Relaxed structures from a DFT study of Hf on Si's site next to interstitial H in SiO2 (P3221)

They can include metastable forms and reference structures, such as a clean host or a free molecule. Learned potentials proposed many of the starting structures, and made any amorphous part.

A periodic cell (HHfO96Si47, charge +1), relaxed in HSE06:
145
Lattice="-12.4556 4.3147 0 -2.4911 -12.9442 0 7.4733 4.3147 10.9336" pbc="T T T"
Si -8.682 -6.379 0.025
Si -1.132 -2.023 0.025
Si -8.696 2.279 0.014
Si -6.211 -2.022 0.061
O -9.715 -1.98 0.574
O -7.226 2.658 0.563
O -4.717 -10.391 0.703
O -12.263 -6.147 0.673
O -7.267 -6.128 0.75
O -2.275 -6.111 0.677
O -4.784 -1.744 0.76
O -12.173 2.533 0.768
O -4.722 1.85 0.979
O -2.283 -11.219 1.087
O -9.774 -6.856 1.113
O -4.757 -6.836 1.119
O -12.239 -2.526 1.079
O -2.251 -2.447 1.11
O -7.239 -2.55 1.198
O -9.647 1.788 1.236
Si -6.147 2.146 1.639
Si -3.677 -10.886 1.83
Si -11.214 -6.633 1.798
Si -6.173 -6.589 1.835
Si -1.201 -6.564 1.792
Si -8.755 -2.499 1.751
Si -3.68 -2.254 1.816
Si -11.11 2.055 1.889
O -6.695 0.751 2.248
O -9.224 -3.901 2.381
O -11.694 -8.015 2.474
O -6.633 -7.956 2.546
O -1.663 -7.92 2.523
O -4.144 -3.644 2.491
O -11.577 0.657 2.536
O -1.755 0.745 2.59
O -3.497 -9.738 2.941
O -1.061 -5.392 2.892
O -6.019 3.187 2.862
O -11.14 -5.532 2.979
O -6.022 -5.435 2.956
O -8.81 -1.432 2.969
O -3.565 -1.143 2.988
O 1.442 -1.146 3.056
Si -7.58 -8.681 3.623
Si -2.593 -8.608 3.644
Si -10.136 -4.446 3.607
Si -5.05 -4.349 3.619
Si -0.091 -4.342 3.628
Hf -7.753 0 3.619
Si -2.625 -0.04 3.688
Si -10.121 4.364 3.674
O -3.562 -7.512 4.319
O -10.992 -3.275 4.309
O -5.992 -3.225 4.336
O -0.989 -3.214 4.345
O 1.385 1.196 4.286
O -8.536 -7.628 4.368
O -3.688 0.925 4.472
O -8.787 1.308 4.51
O -9.175 -5.103 4.72
O 0.817 -5.08 4.735
O -4.156 3.515 4.708
O -1.676 -9.254 4.803
O -4.122 -4.995 4.765
O -6.18 -0.651 4.837
O -1.681 -0.728 4.794
H -5.329 -0.161 4.753
O -9.182 3.845 4.889
Si 1.307 -6.443 5.431
Si -8.682 -6.447 5.456
Si -3.662 -6.381 5.462
Si -5.979 -2.192 5.548
Si -1.104 -2.073 5.473
Si -3.702 2.201 5.502
Si 1.299 2.303 5.464
Si -8.72 2.488 5.612
O -7.254 -6.146 6.136
O -9.708 -1.825 6.115
O 0.325 -1.725 6.125
O -2.238 -6.155 6.175
O -4.565 -2.004 6.224
O -2.26 2.442 6.154
O 2.729 2.531 6.172
O -7.207 2.596 6.161
O -7.215 -2.398 6.515
O 0.256 -6.895 6.57
O -4.75 -6.832 6.563
O -4.777 1.798 6.631
O 0.243 1.809 6.582
O -7.252 6.049 6.584
O -2.079 -2.609 6.65
O 2.793 -2.263 6.833
Si -6.178 -6.572 7.258
Si -1.158 -6.59 7.294
Si -8.654 -2.248 7.259
Si -6.199 2.105 7.328
Si -1.176 2.057 7.296
Si 3.788 2.05 7.291
Si -3.493 -2.397 7.376
Si 1.279 -2.134 7.361
O -9.054 -3.647 7.934
O 0.799 -3.537 7.969
O -6.712 0.729 7.989
O -1.644 0.706 8.037
O 3.255 0.713 8.015
O -4.158 5.02 7.992
O -1.651 -7.914 8.07
O -4.025 -3.729 8.091
O -6.064 -5.371 8.329
O -1.002 -5.396 8.366
O 3.907 -5.407 8.37
O -3.445 -1.182 8.414
O -6.058 3.25 8.444
O 3.993 3.213 8.394
O -1.068 3.253 8.373
O 1.275 -0.995 8.499
Si 2.461 -8.631 9.074
Si -5.134 -4.319 9.112
Si -0.098 -4.276 9.084
Si -7.637 0.017 9.11
Si -2.587 -0.02 9.124
Si 2.318 0.049 9.15
Si -5.072 4.329 9.126
Si -0.153 4.338 9.138
O 1.552 -7.483 9.743
O -6.07 -3.152 9.709
O -3.642 1.028 9.746
O -1.056 -3.211 9.829
O 3.872 -3.202 9.803
O -1.115 5.44 9.825
O 1.422 1.174 9.86
O -5.974 5.428 9.872
O 0.903 -4.955 10.151
O -6.722 -0.686 10.238
O 3.263 -0.68 10.235
O -4.116 3.591 10.192
O 5.888 3.644 10.207
O -4.355 -5.023 10.323
O -1.672 -0.676 10.278
O 0.719 3.642 10.307
Si 1.379 -6.323 10.848
Si -6.217 -2.067 10.901
Si 3.763 -2.047 10.924
Si -3.711 2.188 10.865

A periodic cell (HHfO96Si47, charge -1), relaxed in HSE06:
145
Lattice="-12.4556 4.3147 0 -2.4911 -12.9442 0 7.4733 4.3147 10.9336" pbc="T T T"
Si -13.682 -6.366 0.014
Si -8.692 -6.376 0.002
Si -6.114 -2.051 0.012
Si -1.173 -2.04 0.02
Si -11.173 -2.011 0.079
O -2.236 -6.513 0.354
O -12.17 2.588 0.621
O -4.746 -10.434 0.688
O -12.263 -6.053 0.717
O -7.278 -6.109 0.729
O -4.702 -1.777 0.741
O -7.185 2.527 0.685
O -9.734 -1.761 0.755
O -4.775 -6.87 1.057
O -9.78 -6.85 1.092
O -7.218 -2.489 1.098
O -4.725 1.76 1.085
O -9.675 1.857 1.077
O -2.271 -11.146 1.154
O -12.233 -2.493 1.19
O -2.194 -2.484 1.189
Si -1.324 -6.683 1.678
Si -11.129 2.049 1.747
Si -3.708 -10.896 1.833
Si -6.171 -6.577 1.807
Si -11.186 -6.545 1.819
Si -8.636 -2.254 1.828
Si -6.137 2.04 1.81
Si -3.635 -2.246 1.865
O -11.628 0.667 2.336
O -1.713 -8.06 2.443
O -11.692 -7.907 2.513
O -6.641 -7.93 2.543
O -9.078 -3.653 2.487
O -4.125 -3.628 2.519
O -6.636 0.687 2.528
O -1.709 0.682 2.53
O -1.555 -5.408 2.581
O -10.984 -5.409 2.935
O -5.988 -5.42 2.912
O 1.434 -1.131 2.905
O -5.992 3.195 2.926
O -3.617 -9.757 2.971
O -8.491 -1.113 2.954
O -3.54 -1.111 3.011
Si -2.618 -8.666 3.625
Si -7.589 -8.623 3.648
Si -10.036 -4.294 3.626
Si -5.049 -4.327 3.634
Si -10.106 4.292 3.621
Si -7.567 -0.004 3.658
Si -2.641 0.045 3.684
Hf -0.253 -4.474 3.759
O -8.555 -7.532 4.328
O -10.944 -3.175 4.281
O -5.976 -3.208 4.324
O -3.609 1.171 4.313
O -3.513 -7.542 4.353
O 1.397 1.046 4.362
O -8.48 1.112 4.364
H -0.296 -6.255 4.479
O -1.364 -3.085 4.539
O -1.691 -9.374 4.738
O -9.1 -5.01 4.735
O -9.138 3.616 4.721
O -4.15 -5.032 4.769
O -6.639 -0.706 4.775
O -4.193 3.663 4.81
O -1.726 -0.519 4.886
O 1.252 -4.725 5.028
Si 1.247 -6.305 5.4
Si -8.664 -6.375 5.451
Si -3.658 -6.394 5.474
Si -6.138 -2.076 5.46
Si 1.266 2.214 5.463
Si -8.666 2.268 5.466
Si -3.721 2.278 5.483
Si -1.268 -1.9 5.595
O -9.703 -2.062 6.119
O -7.24 -6.155 6.172
O -2.256 -6.111 6.21
O -4.719 -1.758 6.164
O 0.235 -1.724 6.158
O -2.299 2.523 6.198
O 2.684 2.485 6.176
O -7.256 2.557 6.196
O -4.747 -6.864 6.574
O -7.169 -2.614 6.568
O 2.721 -2.472 6.592
O -4.786 1.782 6.59
O 0.187 1.763 6.578
O -7.259 6.121 6.555
O 0.303 -6.803 6.664
O -2.223 -2.258 6.846
Si -8.638 -2.404 7.221
Si -6.162 -6.582 7.291
Si -1.146 -6.578 7.296
Si 1.281 -2.239 7.271
Si -1.223 2.046 7.302
Si -6.202 2.065 7.311
Si 3.778 2.051 7.276
Si -3.731 -2.147 7.376
O -1.643 -7.958 7.973
O -9.039 -3.754 8.018
O 0.775 -3.589 7.985
O -4.194 -3.547 8.011
O -6.717 0.713 8.016
O -1.744 0.701 8.02
O 3.321 0.677 7.981
O -4.155 5.023 8.042
O 3.942 -5.532 8.31
O -6.012 -5.401 8.381
O -1.077 -5.423 8.431
O 1.401 -1.081 8.397
O -6.025 3.224 8.418
O -1.034 3.199 8.415
O 3.909 3.203 8.396
O -3.731 -0.999 8.513
Si -7.68 -0.074 9.049
Si 2.381 -8.653 9.096
Si -5.092 -4.302 9.114
Si -0.128 -4.312 9.105
Si 2.39 -0.025 9.094
Si -5.107 4.328 9.146
Si -0.073 4.3 9.098
Si -2.675 0.036 9.161
O 3.671 -3.377 9.663
O 1.46 -7.502 9.752
O -1.063 -3.221 9.833
O -6.066 5.424 9.835
O -0.999 5.407 9.809
O -6.038 -3.246 9.876
O 1.509 1.084 9.857
O -3.554 1.16 9.888
O -4.093 -5.002 10.165
O 0.817 -5.003 10.22
O 3.333 -0.789 10.153
O -6.754 -0.731 10.204
O -1.711 -0.703 10.223
O 0.882 3.61 10.201
O 5.733 3.613 10.274
O -4.183 3.654 10.279
Si 3.72 -2.219 10.786
Si 1.312 -6.377 10.897
Si -1.13 6.59 10.898

A periodic cell (HHfO96Si47, charge +1), relaxed in DD-r2SCAN (41.7% exact exchange):
145
Lattice="-12.2604 4.2471 0 -2.4521 -12.7414 0 7.3562 4.2471 10.7833" pbc="T T T"
Si -8.528 -6.26 0.026
Si -3.631 -6.247 0.002
Si -1.1 -1.974 0.029
Si -8.529 2.26 0.022
Si -6.096 -1.972 0.067
O -9.519 -1.976 0.511
O -7.054 2.597 0.544
O -12.01 -6.05 0.633
O -2.186 -6.018 0.642
O -4.58 -10.235 0.657
O -7.099 -6.026 0.699
O -4.659 -1.726 0.723
O -11.932 2.494 0.722
O -4.584 1.812 1.037
O -2.186 -11.043 1.119
O -9.563 -6.766 1.138
O -11.995 -2.51 1.108
O -2.164 -2.427 1.139
O -4.631 -6.734 1.151
O -7.086 -2.507 1.218
O -9.447 1.759 1.251
Si -6.025 2.069 1.644
Si -8.609 -2.49 1.714
Si -3.597 -10.744 1.812
Si -11.012 -6.557 1.778
Si -6.063 -6.512 1.813
Si -1.162 -6.495 1.776
Si -3.603 -2.251 1.802
Si -10.918 2.007 1.864
O -6.587 0.678 2.206
O -9.086 -3.883 2.324
O -11.522 -7.93 2.416
O -4.097 -3.636 2.434
O -6.562 -7.879 2.467
O -1.661 -7.847 2.46
O -11.408 0.613 2.469
O -1.735 0.68 2.518
O -3.473 -9.63 2.948
O -1.051 -5.358 2.898
O -8.731 -1.442 2.925
O -5.95 3.08 2.883
O -10.968 -5.491 2.975
O -5.955 -5.395 2.959
O -3.523 -1.174 2.991
O 1.4 -1.156 3.043
Si -7.487 -8.549 3.581
Si -2.58 -8.48 3.603
Si -9.988 -4.379 3.563
Si -4.999 -4.287 3.58
Si -0.099 -4.278 3.583
Hf -7.685 -0.013 3.57
Si -2.597 -0.048 3.645
Si -9.981 4.296 3.626
O -3.528 -7.36 4.235
O -10.843 -3.198 4.216
O 1.344 1.209 4.2
O -8.424 -7.467 4.278
O -5.923 -3.139 4.251
O -0.988 -3.135 4.257
O -3.641 0.95 4.38
O -8.699 1.327 4.419
O -9.037 -4.977 4.701
O 0.81 -4.961 4.707
O -4.085 -4.884 4.747
H -5.285 -0.11 4.706
O -4.103 3.508 4.689
O -1.672 -9.078 4.779
O -1.664 -0.685 4.772
O -6.116 -0.608 4.811
O -9.053 3.827 4.856
Si -8.526 -6.323 5.392
Si -3.588 -6.264 5.398
Si 1.316 -6.327 5.355
Si -1.067 -2.029 5.405
Si -3.626 2.188 5.432
Si 1.293 2.281 5.395
Si -5.866 -2.142 5.477
Si -8.574 2.469 5.535
O -7.086 -6.052 6.031
O -9.485 -1.804 5.983
O 0.369 -1.709 6.023
O -2.177 2.404 6.043
O -7.053 2.541 6.033
O -2.148 -6.058 6.055
O -4.435 -1.966 6.091
O 2.732 2.493 6.059
O 0.314 -6.785 6.517
O -4.62 -6.734 6.527
O -7.037 -2.387 6.497
O 0.288 1.766 6.532
O -7.091 5.956 6.538
O -1.997 -2.583 6.595
O -4.659 1.764 6.577
O 2.797 -2.228 6.776
Si -6.062 -6.507 7.173
Si -1.115 -6.511 7.194
Si -8.497 -2.245 7.167
Si -6.094 2.044 7.225
Si -1.142 1.993 7.202
Si 3.741 1.995 7.199
Si -3.426 -2.395 7.269
Si 1.282 -2.131 7.269
O -8.942 -3.634 7.801
O 0.793 -3.534 7.837
O -6.63 0.671 7.841
O -4.114 4.875 7.843
O -1.639 -7.836 7.919
O -4 -3.725 7.925
O -1.642 0.642 7.892
O 3.185 0.659 7.878
O -5.989 -5.359 8.286
O -1 -5.353 8.292
O 3.818 -5.366 8.294
O -3.414 -1.223 8.341
O 3.9 3.123 8.327
O -1.067 3.153 8.303
O 1.239 -1.028 8.422
O -6.002 3.157 8.36
Si 2.39 -8.497 8.962
Si -5.067 -4.269 8.997
Si -0.111 -4.214 8.967
Si -7.537 0.007 8.989
Si -2.577 -0.034 8.999
Si 2.261 0.042 9.033
Si -5.025 4.25 9
Si -0.163 4.264 9.014
O 1.494 -7.331 9.584
O -5.984 -3.089 9.561
O 3.797 -3.126 9.65
O -3.622 1.033 9.572
O -1.058 -3.121 9.653
O 1.375 1.184 9.698
O -5.901 5.385 9.694
O -1.107 5.385 9.664
O 0.862 -4.842 10.072
O -6.621 -0.652 10.124
O 3.199 -0.637 10.138
O -4.087 3.557 10.093
O 5.767 3.627 10.116
O -4.264 -4.904 10.216
O -1.673 -0.631 10.176
O 0.706 3.621 10.199
Si 1.374 -6.207 10.716
Si -3.646 2.156 10.713
Si -6.092 -2.023 10.758

A periodic cell (HHfO96Si47, charge -1), relaxed in DD-r2SCAN (41.7% exact exchange):
145
Lattice="-12.2604 4.2471 0 -2.4521 -12.7414 0 7.3562 4.2471 10.7833" pbc="T T T"
Si -8.528 -6.263 0.011
Si -13.436 -6.241 0.026
Si -5.99 -1.99 0.001
Si -1.126 -1.985 0.021
Si -10.986 -1.956 0.089
O -2.149 -6.421 0.28
O -4.605 -10.279 0.645
O -11.919 2.545 0.577
O -7.009 2.484 0.645
O -12.003 -5.957 0.681
O -7.092 -6.022 0.674
O -9.533 -1.736 0.714
O -4.567 -1.742 0.685
O -4.628 -6.772 1.09
O -9.556 -6.735 1.14
O -7.046 -2.451 1.107
O -4.587 1.726 1.112
O -9.461 1.81 1.094
O -2.168 -10.971 1.188
O -12.009 -2.421 1.225
O -2.102 -2.429 1.211
Si -1.307 -6.58 1.636
Si -10.925 1.984 1.718
Si -3.618 -10.743 1.817
Si -10.98 -6.459 1.811
Si -6.042 -6.499 1.785
Si -8.472 -2.246 1.798
Si -3.556 -2.218 1.839
Si -6.012 1.981 1.791
O -11.449 0.604 2.254
O -1.7 -7.951 2.381
O -8.934 -3.647 2.409
O -11.513 -7.819 2.455
O -6.544 -7.848 2.479
O -1.622 -5.317 2.51
O -4.081 -3.59 2.453
O -6.536 0.63 2.464
O -1.681 0.639 2.479
O -5.908 -5.369 2.907
O -10.83 -5.349 2.947
O 1.407 -1.162 2.893
O -5.911 3.105 2.927
O -3.57 -9.626 2.962
O -8.362 -1.147 2.951
O -3.505 -1.11 2.997
Si -7.485 -8.489 3.603
Si -2.589 -8.517 3.578
Si -4.989 -4.251 3.584
Si -9.875 -4.223 3.578
Si -7.464 -0.01 3.611
Si -2.614 0.051 3.639
Si -9.967 4.22 3.573
Hf -0.303 -4.41 3.677
O -8.433 -7.374 4.237
O -10.732 -3.062 4.198
O -5.908 -3.117 4.232
O -3.567 1.195 4.225
O -3.47 -7.379 4.269
O -8.372 1.127 4.257
O 1.349 1.062 4.265
H -0.343 -6.167 4.365
O -1.388 -2.997 4.44
O -1.673 -9.186 4.707
O -8.957 -4.888 4.711
O -4.102 -4.905 4.742
O -9.016 3.596 4.7
O -6.552 -0.653 4.759
O -4.144 3.645 4.788
O -1.72 -0.47 4.86
O 1.186 -4.618 4.969
Si 1.286 -6.171 5.338
Si -8.502 -6.254 5.383
Si -3.584 -6.262 5.407
Si -6.022 -2.021 5.391
Si -8.518 2.244 5.389
Si 1.264 2.198 5.388
Si -3.644 2.264 5.415
Si -1.239 -1.855 5.516
O -9.48 -1.96 6.024
O 0.27 -1.709 6.032
O -7.069 -6.049 6.056
O -2.179 -5.987 6.11
O -4.591 -1.732 6.05
O 2.695 2.441 6.054
O -7.094 2.501 6.071
O -2.213 2.49 6.084
O -4.62 -6.757 6.527
O -7.001 -2.579 6.522
O 2.721 -2.45 6.532
O -4.659 1.746 6.541
O 0.234 1.731 6.525
O -7.089 6.023 6.507
O 0.343 -6.696 6.566
O -2.141 -2.233 6.786
Si -8.472 -2.39 7.139
Si -6.045 -6.499 7.199
Si -1.102 -6.496 7.188
Si 1.271 -2.235 7.164
Si -6.09 2.002 7.212
Si -1.186 1.996 7.208
Si 3.739 1.987 7.176
Si -3.65 -2.14 7.277
O -1.617 -7.881 7.809
O -8.938 -3.752 7.844
O 0.745 -3.576 7.849
O 3.258 0.61 7.825
O -4.137 -3.538 7.867
O -6.63 0.652 7.873
O -1.74 0.663 7.892
O -4.113 4.901 7.892
O 3.882 -5.521 8.281
O -5.932 -5.359 8.317
O 1.352 -1.103 8.304
O -5.96 3.134 8.334
O -1.029 3.12 8.337
O 3.824 3.097 8.328
O -1.051 -5.398 8.36
O -3.685 -1.027 8.429
Si -7.571 -0.082 8.945
Si 2.324 -8.529 8.969
Si -0.137 -4.254 8.993
Si -5.026 -4.234 8.998
Si -2.656 0.031 9.047
Si 2.33 -0.03 8.96
Si -0.078 4.241 8.963
Si -5.051 4.254 9.017
O 3.588 -3.304 9.504
O 1.426 -7.358 9.587
O -0.983 5.379 9.621
O -5.957 -3.15 9.708
O -1.07 -3.154 9.68
O 1.474 1.115 9.669
O -3.531 1.16 9.745
O -5.989 5.37 9.675
O 3.255 -0.75 10.046
O -4.039 -4.874 10.08
O 0.806 -4.891 10.123
O -6.647 -0.671 10.119
O -1.693 -0.664 10.121
O 0.863 3.606 10.093
O -4.126 3.63 10.159
O 5.65 3.598 10.156
Si 3.68 -2.172 10.633
Si -1.081 6.51 10.749
Si 1.323 -6.264 10.752
